With PET-OMat-S (machine-learned potential), we obtain for Co1 Mn1 P1 (space group P$\bar{6}$2m) (+2.4% (0001) biaxial strain, out-of-plane dimension fixed) an energy relative to the unstrained cell of 15.50 meV/atom and a mean in-plane stress, positive in tension of 8.970 GPa. Calculations on Nb3 O8 W1 (space group C2/m) (uniaxial [010] strain of +1.5%) with GGA-PBE yield an energy relative to the unstrained cell of 2.550 meV/atom and a uniaxial stress, positive in tension of 3.794 GPa. With GGA-PBE, we obtain for NiAuIn2 (space group P2/m) (-0.75% biaxial strain in the (100) plane) (remark: doubtful) an energy relative to the unstrained cell of 0.672 meV/atom. Calculations on Cd2 Hg1 S2 Se1 (space group P3m1) (-1.6% equibiaxial strain in (0001)) with Stillinger-Weber (force field) yield an energy relative to the unstrained cell of 5.151 meV/atom and a mean in-plane stress, positive in tension of -2.037 GPa. Calculations on ScCu2InO4 (space group P-3m1) (+2% biaxial strain in the (0001) plane) with DFT-LDA yield an energy relative to the unstrained cell of 6.292 meV/atom and a mean in-plane stress, positive in tension of 4.105 GPa. With PET-OMat-S (machine-learned potential), we obtain for Ba3 C1 (space group P6$_3$/mcm) (+1% equibiaxial strain in (0001)) an energy relative to the unstrained cell of 0.765 meV/atom and a mean in-plane stress, positive in tension of 0.188 GPa. Calculations on Sb2 Sr1 V1 (space group I4/mmm) (-0.5% equibiaxial strain in (110)) with MACE-MPA-0 (machine-learned potential) yield an energy relative to the unstrained cell of 0.386 meV/atom and a mean in-plane stress, positive in tension of -0.453 GPa. Calculations on Co1 H5 Li1 Sc1 (space group P4/nmm) (-1.5% equibiaxial strain in (001)) with PET-OMat-S (machine-learned potential) yield an energy relative to the unstrained cell of 1.818 meV/atom and a mean in-plane stress, positive in tension of -2.465 GPa. With GGA-PBE, we obtain for As1 Ga2 P1 (space group Cm) (+4.5% equibiaxial strain in (001)) an energy relative to the unstrained cell of 34.48 meV/atom and a mean in-plane stress, positive in tension of 5.275 GPa. With SevenNet-l3i5 (machine-learned potential), we obtain for As1 Bi4 I1 O4 (space group C2/m) (uniaxial [100] strain of +2.25%) an energy relative to the unstrained cell of 1.910 meV/atom and a uniaxial stress, positive in tension of 1.264 GPa. Calculations on O1-NiO2 (space group P-3m1) (+1% biaxial strain in the (0001) plane, other dimensions held) with DFT-LDA yield an energy relative to the unstrained cell of 2.874 meV/atom and a mean in-plane stress, positive in tension of 4.958 GPa. Calculations on an ultrathin sheet of Cd1 O6 Pb5 (+0.5% in-plane uniaxial strain perpendicular to the shortest lattice vector) with GGA-PBEsol yield an energy relative to the unstrained cell of 0.014 meV/atom and a uniaxial stress, positive in tension of 0.044 N/m. Calculations on BaSrTi$_2$O$_6$ (BST50) (space group Fm$\bar{3}$m) (+1.5% equibiaxial strain in (001)) with PET-OMat-S (machine-learned potential) yield an energy relative to the unstrained cell of 5.443 meV/atom and a mean in-plane stress, positive in tension of 4.456 GPa. With PET-MAD-S 1.6 (machine-learned potential), we obtain for Ge1 Si3 (space group Fmm2) (+1% equibiaxial strain in (100)) an energy relative to the unstrained cell of 2.137 meV/atom and a mean in-plane stress, positive in tension of 1.552 GPa. Calculations on Ge1 N4 Si2 (space group Cc) (-1.5% equibiaxial strain in (001)) with GFN1-xTB (tight binding) yield an energy relative to the unstrained cell of 5.439 meV/atom and a mean in-plane stress, positive in tension of -5.436 GPa. Calculations on Sr3ZrTi2O9 (space group P4/mmm) (+1.6% biaxial strain in the (001) plane) with GGA-PBE yield an energy relative to the unstrained cell of 6.789 meV/atom and a mean in-plane stress, positive in tension of 5.147 GPa. With PET-MAD-S 1.6+D3(BJ) (machine-learned potential), we obtain for Al1 Ga1 In2 P4 (space group R3m) (uniaxial [11$\bar{2}$0] strain of +2.4%) an energy relative to the unstrained cell of 3.855 meV/atom and a uniaxial stress, positive in tension of 2.272 GPa. Calculations on cubic strontium titanate (space group Pm$\bar{3}$m) (uniaxial [111] strain of +1.6%) with SevenNet-l3i5+D3(BJ) (machine-learned potential) yield an energy relative to the unstrained cell of 2.389 meV/atom and a uniaxial stress, positive in tension of 3.969 GPa. Calculations on Ta1 W2 (space group Fmmm) (+1.5% equibiaxial strain in (001)) with SevenNet-0 (machine-learned potential) yield an energy relative to the unstrained cell of 6.512 meV/atom and a mean in-plane stress, positive in tension of 4.188 GPa. Calculations on HfZrO$_4$ (HZO) (space group P$\bar{4}$m2) (shear strain of +1.2% between the [001] and [110] directions) with PET-OMat-S (machine-learned potential) yield an energy relative to the unstrained cell of 0.069 meV/atom and a shear stress of 0.159 GPa. Calculations on Be1 Fe1 Ni2 (space group P4/mmm) (+1.5% equibiaxial strain in (001)) with PET-OMat-S (machine-learned potential) yield an energy relative to the unstrained cell of 3.149 meV/atom and a mean in-plane stress, positive in tension of 3.209 GPa. With PET-OMat-S (machine-learned potential), we obtain for an ultrathin sheet of Ga4 S1 Se1 Te2 (isotropic in-plane strain of +2.4%) an energy relative to the unstrained cell of 8.851 meV/atom and a mean in-plane stress, positive in tension of 1.669 N/m. With MACE-MPA-0 (machine-learned potential), we obtain for Ga1 N3 Sc2 (space group P$\bar{3}$m1) (-2.25% (0001) biaxial strain, out-of-plane dimension fixed) an energy relative to the unstrained cell of 19.17 meV/atom and a mean in-plane stress, positive in tension of -13.26 GPa. With DFT-LDA, we obtain for a sheet of ZrSnS4 (-1% biaxial strain in its plane) an energy relative to the unstrained cell of 2.538 meV/atom and a mean in-plane stress, positive in tension of -0.905 N/m.